* Zr(NMe2)4 adsorbed on fluorinated wurtzite ZnO(10-10), with 11.9 F per nm², adsorbed as the whole molecule, 0.50 per square nanometre: r2SCAN+rVV10 (remark: the surface is metastable, as it has a lower form; a bond of the surface opens) min. d(Zr–F), adsorbate Zr to surface F 2.20 angstrom, min. d(N–Zn), adsorbate N to surface Zn 1.93 angstrom, maximum change in Zr–N bond length upon adsorption 0.246 angstrom, maximum change in C–N bond length upon adsorption 0.035 angstrom, maximum change in C–H bond length upon adsorption 0.012 angstrom
* amorphous Ga2O3, interstitial H (charge 0; as H on metal; nearest metals Ga at 1.8 Å, Ga at 1.9 Å, Ga at 2.4 Å, Ga at 2.9 Å and Ga at 3.0 Å): HSE06 on r2SCAN geometries (remark: not checked against measurements; a learned potential made the glass; the structure isn't a minimum in HSE06; this form is never the stable one in HSE06) overall ESR hyperfine broadening from In, Ga and H nuclei (standard deviation σ) 16.3 mT, rms width of the whole ESR spectrum from In, Ga and H hyperfine coupling with the dominant nucleus omitted 6.4 mT, spin participation ratio (as a fraction of a cell of about 180 atoms) 0.028
* clean W(110) surface, bis(cyclopentadienyl)dihydridomolybdenum adsorbed on a full inhibitor layer of acetic acid (bound by AcOH → C2H3O2* + ½ H2; 7.4 per nm²), 1.48 nm² slab cell, gas phase at 10 Pa: transition-state theory on optB88-vdW//r2SCAN+rVV10 (remark: not checked against measurements; with estimated vibrations) lg θeq for molecular adsorption at 250 °C, with no reactions considered -8.1
* Ga DB (As_2O back-bonded) near Al2O3/In0.5Ga0.5As(001) with cation termination, 0.5 Å into the In0.5Ga0.5As from interface 2, the lower cation-terminated (001) face of In0.5Ga0.5As against Al2O3, total charge 0, reaction: Ga-H + H′2 → Ga-H′ + HH′: r2SCAN+rVV10 (remark: one path at one site in one model; the reactants have a lower arrangement; not checked against measurements) Ea (forward) 0.24 eV, reaction energy, ΔE -0.48 eV
* indium zinc oxide (amorphous, 1 In per 1 Zn), In atom (with a share of the trapped electrons; neighbours O at 2.13, 2.15 and 2.25 Å; nearest metal Zn at 2.82 Å; 5.15 Å from the defect) at an O vacancy holding one H (charge -1; as H on metal; the missing O was bonded to 2 In and 1 Zn; nearest metals In at 1.9 Å, Zn at 2.1 Å, In at 2.2 Å, In at 3.2 Å and Zn at 3.6 Å): LAK on r2SCAN geometries (remark: such values missed their lab check, which had only other elements; a learned potential made the glass; the structure isn't a minimum in HSE06; it may ionize in a larger cell; metals trap two of the electrons, and in HSE06 such forms are almost never as stable as charge +1) ¹¹⁵In C_Q 344 MHz, η (EFG) 0.88
* bare Pt(111), C atom (in C2H6N; bonded to 3 H and N; one of 2 alike) of the adsorbed product of the step SiMe3(NMe2) → SiMe3* + NMe2*, coverage 0.94 per nm²: r2SCAN on r2SCAN+rVV10 geometries (remark: the program warned about the relaxation's electronic state; the product may have lower forms) ground-state QTAIM charge of C 0.33 e, Bader charge on C in the core-hole state, including the charge of the hole -0.77 e, number of electrons gained by the adsorbate on core-hole formation from Bader analysis, which overestimates the charge transfer 0.57, max–min spread in initial-state C 1s chemical shifts among like atoms 0.06 eV
* adsorbed Ir(CH3)F5 on Al/Ir-terminated IrAl(110): RPBE//rev-vdW-DF2 (remark: the same calculation in rev-vdW-DF2 missed its lab check) formation energy relative to Ir(s), CH4(g), HF(g) and H2(g) 3.10 eV
* ZB InAs, Be at the In position (Be_In), defect charge of -1: r2SCAN + T-matrix (remark: not checked against measurements; the defect's scattering is probably a little low; a weak resonance can come from the cell's size; the host's gap nearly or wholly closes in this functional) phonon-scattering resonance frequency f_res 2.6 THz
* attack of F⁻(aq) that cleaves the In–O linkage in In(OH)2(H2O)–OSi(OH)3 (a molecular model of indium silicate), 3 additional explicit water molecules, 1 M etchant, pathway in which the metal first binds the incoming group: r2SCAN-D4/SMD//B3LYP-D4 (remark: this method missed its lab check; includes the metal's uptake of water; the metal may hold too few waters; forms with a further bridge, which can be much lower, were left out) Gibbs free energy of the reactant complex relative to the separated reactants at 25 °C -23.8 kJ/mol, relative Gibbs energy of TS1 (In-F formation, 25 °C, separated reactants taken as zero) -8.1 kJ/mol, ΔG for forming the first intermediate, with the bond unbroken and a new non-water ligand on the metal, from the separate reactants at 25 °C -45.3 kJ/mol, ΔG(TS2, 2 H transfers) vs. separated reactants at 25 °C -19.0 kJ/mol, relative Gibbs energy ΔG of INT2 (bond uncleaved, incoming non-water group bound to the metal, 25 °C, separated reactants as zero) -28.2 kJ/mol, ΔG(separated reactants → In-O cleavage TS3) at 25 °C -10.4 kJ/mol
* Si(001) with an overlayer of SiO2 (model 3), Si atom (bonded to 1 F at 1.58 Å and 3 O at 1.60 to 1.62 Å; bonded to the added F; 3.8 Å into the amorphous SiO2 from the interface) at an O dangling bond (backed by one Si) with F in place of the O (charge 0; 5.4 Å into the amorphous SiO2 from the interface) in a stack: PBEsol ΔSCF on HSE06 geometries (remark: atoms' shifts narrowly missed their lab check; one small model of the interface; the frozen core made Si's shifts 12% too large in test molecules; includes this model's interface dipole) ΔBE(Si 2p) vs. the interior mean of defect-free Si 4.11 eV, initial-state part of ΔEB(Si 2p) w.r.t. the mean EB of interior sites in the Si with the defect absent 1.58 eV, total minus initial-state Si 2p binding energy shift, both relative to the interior average of the defect-free Si 2.53 eV
* α-cristobalite SiO2(101) with a single-silanol density of 4.9 × 10^14 cm⁻², etch step (*O)3Si(OH) + H2O(g) + H2O(g) → (*O)2Si(OH)2 + *OH + H2O(g) (H2O breaking the Si-O back bond, with a second H2O as the proton's relay), lateral cell area of 1.63 nm²: transition-state theory on r2SCAN+rVV10 (remark: this method missed its lab check on barriers; a higher saddle may lie on the way; the products lie above the transition state) log10 of the rate coefficient in s⁻¹ for crossing the activation barrier from the adsorbed state, 25 °C -14.9, log10 of the rate coefficient in s⁻¹ for crossing the activation barrier from the adsorbed state, 250 °C -3.3, log10 of the rate coefficient in s⁻¹ for crossing the activation barrier from the adsorbed state, 600 °C 2.9
* ZrN (Fm-3m), Cl migration by the interstitial mechanism, at rest Cl takes a site of N and pushes that atom out, at the highest saddle for diffusion in three dimensions, Cl next to 4 Zr and 4 N, host N displaced off the lattice sites: r²SCAN d_min(Cl-Zr) 2.28 angstrom, d_min(Cl-N) 2.28 angstrom, distance from Cl to the nearest ideal N lattice site (vacant) 1.30 angstrom
* polar orthorhombic (Pca21) ZrO2 with Sr on 3.12% of the cation sites and compensating vacancies on 1.56% of the O sites, Zr31SrO63 SQS (one configuration), (001) film, in-plane strain 0% biaxial, single domain, long axis labelled 1, polarization axis labelled 3 with its sense taken from the fluorite parent: r2SCAN+rVV10 e33^clamped-ion 0.61 C/m², ionic contribution to the piezoelectric coefficient e33 -2.21 C/m², clamped-ion C33 411 GPa
* Cl on O's site in amorphous In-Ga-Zn oxide (In:Ga:Zn = 1:3:6), at an O site originally bonded to Ga at 1.85 Å, Zn at 1.96 Å, Zn at 2.05 Å, In at 2.63 Å: DD-PBE0 (remark: a learned potential made the glass; not checked against measurements; one site in one model) energy of the oxygen vacancy filling reaction with half a molecule of Cl2 (defect charge 0 unfilled and +1 filled, Fermi level at the conduction band minimum, negative if favoured) -1.44 eV, energy of the oxygen vacancy filling reaction with half a molecule of Cl2 (defect charge +2 unfilled and +1 filled, Fermi level at the conduction band minimum, negative if favoured) -2.30 eV
* amorphous InGaZnO4 with a low mass density of 4.75 g cm⁻³, Ga atom (bonded to 4 O; 3.97 Å from the defect) at an O vacancy holding one H (charge +1; as H on metal; the missing O was bonded to 1 Ga and 2 Zn; nearest metals Ga at 1.8 Å, Zn at 2.1 Å, Zn at 2.8 Å, In at 3.1 Å and Ga at 3.7 Å): r²SCAN (remark: such values missed their lab check; a learned potential made the glass) ⁷¹Ga quadrupole coupling constant (C_Q) 34.4 MHz, η (EFG) 0.15
* individual Cu adatom on Ir(111) in the presence of 0.25 ML of coadsorbed S: r2SCAN+rVV10 (remark: the added element's arrangement is assumed) adatom–Ir bond length (shortest) at the most stable site 2.51 angstrom, vertical distance above the outermost atom of the clean surface, at the minimum-energy site 0.29 angstrom, net atomic charge from Bader analysis at the most stable site 0.42 e, absolute Hirshfeld spin moment of the adatom at its most stable site 0.00 Bohr magnetons
* atomic P on the Si-terminated tetragonal MoSi2(112) surface, P coverage 1.2 atoms/nm², lowest-energy site: rev-vdW-DF2 (remark: this method missed its lab check on pure metals) phosphorus adsorption energy ΔE_ads referenced to PH3(g) − 3/2 H2(g) (negative values are exothermic) -1.07 eV
* the reaction PhEt* + O* → cyclo[C(CHCH3)CHCHCHCHCH]* + OH* on Mo(110), PhEt: ethylbenzene: harmonic transition-state theory on rev-vdW-DF2 (remark: this method missed its lab check on barriers) log10 k_fwd (s⁻¹ per site, unit coverages) at 200 °C 0.4, log10 k_fwd (s⁻¹ per site, unit coverages) at 300 °C 2.4, log10 k_fwd (s⁻¹ per site, unit coverages) at 400 °C 3.9, log10 of the site-normalized backward rate constant in s⁻¹ at unit coverages, 300 °C 6.5
* amorphous phase of In-Ga-Zn-O with 10:1:1 cation stoichiometry, O atom (bonded to 3 In and 1 Ga; 3.32 Å from the defect) at interstitial H (charge -1; as H on metal; nearest metals In at 1.8 Å, In at 2.7 Å, In at 2.7 Å, In at 3.1 Å and In at 3.1 Å): r²SCAN (remark: not checked against measurements; a learned potential made the glass; usually not the lowest form at this charge; without the cell's charged background, about 0.2 eV higher per unit of positive charge; with the core hole its sign may differ) O 1s XPS binding energy shift (initial-state approximation) referenced to the mean of all O sites in the defect-free film 0.09 eV, initial-state O 1s core-level binding energy shift relative to the same atom in the defect-free structure -0.08 eV
* WC (P-6m2, no. 187), Ru impurity, rich limits from the elemental reference phases or the onset of spontaneous vacancy formation, neglecting secondary compound phases: PBEsol on r2SCAN geometries (remark: the same calculation in r2SCAN missed its lab check) equilibrium activation energy Q for diffusion via W vacancies in the W-rich limit, measured from its lowest-energy site 10.68 eV, equilibrium Ea for W-vacancy-assisted diffusion from the ground-state site, C-rich 10.19 eV
* clean (110) surface of RuAl, C atom (bonded to 3 H and O; C-O 1.40 Å) of intact adsorbed Ti(OMe)4, areal coverage of 1.00 per square nanometer: r2SCAN on r2SCAN+rVV10 geometries ground-state QTAIM charge of C 0.53 e, Bader charge on C in the core-hole state, including the charge of the hole -0.55 e, number of electrons gained by the adsorbate on core-hole formation from Bader analysis, which overestimates the charge transfer 0.52
* bixbyite In2O3 (Ia-3, no. 206), vacancy–C defect pair (V_O–C_O), charge 0, C1 symmetry, local vibrational mode: the only one found about its light atoms: HSE06 at r2SCAN's lattice (remark: its lab check passed, but had no case like this; the defect has a further local mode, which wasn't calculated) harmonic vibrational frequency 751 1/cm
* Si40C44H60 model of a-SiC:H at 42 at% H, reaction Si-CH3 + H2O → Si-OH + CH4 of one molecule with one Si-CH3 bond, single typical site, bond length 1.88 Å, first shell of target Si: 4 C, of leaving C: 3 H and 1 Si, angles to the bond at C: 106°, 108°, 120°: transition-state theory on r2SCAN+rVV10 (remark: not checked against measurements; the glass is a bond-switching model; no tunnelling or back reaction) log₁₀(k0/s⁻¹) at 900 °C, with the zero-point term absorbed into the prefactor k0 12.9
* SiHSiH* dissociation to 2 SiH* on Ru(10-15): harmonic transition-state theory on optB88-vdW//rev-vdW-DF2 (remark: the same calculation in rev-vdW-DF2 missed its lab check on barriers; an adsorbate has partly split) log10(kf/s⁻¹) at 200 °C 4.8, log10(kf/s⁻¹) at 300 °C 6.3, log10(kf/s⁻¹) at 400 °C 7.3